Simulation summary

At the r2SCAN meta-GGA level, orthorhombic PbLa3Te2 (Immm) shows a density of 6.90 g/cm³, an energy above competing phases of -10 meV/atom, a cohesive energy of 4.76 eV/atom and a states at Fermi level of 0.38 per eV per atom.
According to r2SCAN meta-GGA, the (110) face of tetragonal Fe3AlSi2 (P4/mmm) (spin polarisation off) has a surface energy of 2.45 J/m2.
According to r2SCAN meta-GGA, the (110) surface of Li2IrAl (F-43m) has a surface energy of 1.30 J/m2.
At the r2SCAN meta-GGA level, orthorhombic Pt3Si2 (Cmcm) shows a volume of 15.0 Å³/atom.
At the r2SCAN meta-GGA level, the (100) face of orthorhombic Ag2SnTe2S (Cmc21) shows a surface energy of 0.11 J/m2.
According to r2SCAN meta-GGA, the (10-13) face of hexagonal Mo2Fe3Si (P63/mmc) has a surface energy of 2.92 J/m2.
At the r²SCAN+rVV10 level, monoclinic Cu2TiTe3 (C2/m) shows an elongation of the equilibrium shape of 1.12, a flatness of the equilibrium shape of 1.87, a share of the equilibrium shape on its main form of face of 43 %, a mean surface energy of the equilibrium shape of 0.45 J/m², a formation energy of a 5 nm particle of -0.390 eV per atom and a sphericity of the equilibrium shape of 0.83.
According to HSE06 hybrid DFT, CeHfO4 (C2/c) has a computed band gap of 3.53 eV.
At the HSE06 hybrid DFT level, Cu2ZnGeTeSe3 (Cm) shows a computed least direct gap of 0.66 eV and a computed band gap with spin-orbit coupling of 0.57 eV.
At the HSE06 hybrid DFT level, Cd2Ge2AsP3 (C2) shows a computed least direct gap of 1.35 eV, a computed band gap with spin-orbit coupling of 1.33 eV, a density of 4.82 g/cm³ and an energy above competing phases of 4 meV/atom.
According to HSE06 hybrid DFT, monoclinic BaAuO2 (C2/m) has a computed band gap of 2.74 eV.
According to HSE06 hybrid DFT, Tl2HgBr8 (C2/m) has a computed least direct gap of 1.88 eV and a computed band gap with spin-orbit coupling of 1.76 eV.
At the r2SCAN meta-GGA level, monoclinic FeCu47Sn16 (Cm) shows a density of 9.12 g/cm³, an energy above competing phases of 38 meV/atom, a cohesive energy of 3.71 eV/atom and a states at Fermi level of 0.27 per eV per atom.
At the r2SCAN meta-GGA level, the (110) face of monoclinic Cu2ZnSiTeS3 (Cm) shows a surface energy of 0.44 J/m2.
Experiment gives Th (Fm-3m) a bulk modulus of 54.3 GPa (298 K, isothermal). According to r²SCAN, Reuss's bound at 300 K, face-centered cubic thorium has a Reuss bulk modulus at 300 K by r2SCAN of 52.8 GPa.
According to the Bethe-Salpeter equation (on r²SCAN's bands, from HSE06's gap), mullite-type Bi2Ga4O9 (gap: HSE06) has a photon energy of the first bright exciton (counted from HSE06's gap) of 3.94 eV.
At the r2SCAN meta-GGA level, tetragonal SrCoSi (P4/nmm) shows a volume of 22.9 Å³/atom.
According to r2SCAN meta-GGA, Zr10Sn7 (P-31m) has a volume of 22.7 Å³/atom.
At the r2SCAN meta-GGA level, the (10-10) face of trigonal Ni4Ta2O9 (P-3c1) shows a surface energy of 1.20 J/m2.
At the r2SCAN meta-GGA level, the (10-10) surface of Ca2Au6Sb (P-3m1) shows a surface energy of 0.68 J/m2.
At the r²SCAN, for its lowest face level, BaMnTeO6 (P312) shows a surface energy of 0.93 J/m² and an ionisation energy of the face of 3.68 eV.
According to r2SCAN meta-GGA, monoclinic Sc5N4 (C2/m) has a bulk modulus of 168 GPa.
According to r2SCAN meta-GGA, CuSbF6 (R-3) has a formation energy of -2.18 eV/atom.
According to r²SCAN+rVV10, tetragonal LiInSnSe4 (I-4) has a magnetic moment of 0.00 μB/atom.
At the DFT (PBEsol) level, DyPd2As2 (I4/mmm) shows a volume of 18.0 Å³/atom.
At the r2SCAN meta-GGA level, the (111) face of monoclinic Ca5Ti2N6 (C2/c) shows a surface energy of 1.14 J/m2.
At the r2SCAN meta-GGA level, the (110) surface of Ti2CN (P4/mmm) shows a work function of 3.47 eV.
According to r²SCAN+rVV10, tetragonal LaZn4Ga3 (P4/mmm) has a shear modulus of 46 GPa and a Young's modulus of 116 GPa.
According to r²SCAN+rVV10, the (110) face of tetragonal Tl2MoOF5 (I4mm) (remark: from the mean of two faces 0.8 eV apart; the crystal distorts in a learned potential) has a semilocal ionisation energy of 5.43 eV and a semilocal electron affinity of 3.91 eV.
At the r2SCAN meta-GGA level, tetragonal Ba2ThS6 (P42/nmc) shows a mean surface energy of the equilibrium shape of 0.365 J/m², a share of the equilibrium shape on its main form of face of 51 %, a flatness of the equilibrium shape of 1.82, an elongation of the equilibrium shape of 1, a sphericity of the equilibrium shape of 0.81 and a formation energy of a 5 nm particle of -1.834 eV per atom.
According to r2SCAN meta-GGA, monoclinic TlIn3S5 (C2/m) has an electron mass in the lightest direction of 0.36 mₑ, an electron mass in the heaviest direction of 5.85 mₑ, an electrons' distance to the next band at their edge of 0.60 eV, an electrons' least distance to the next band, among the states near their edge of 0.37 eV, a distance from the electrons' edge to the other spin's of 0.00 eV and a hole mass in the lightest direction of 1.04 mₑ.
According to r2SCAN meta-GGA, monoclinic ScGa11Si36C36N12 (Cm) has a magnetic moment of 0.00 μB/atom.